Calculated properties

r²SCAN+rVV10 with HSE06 band edges run on C4H6N8S2 [P21/c, no. 14], O_N, 4e site (0.07, 0.72, 0.49), in equilibrium with the decomposition products of the host finished: defect formation energy E^f for a mid-gap Fermi level = 0.23 eV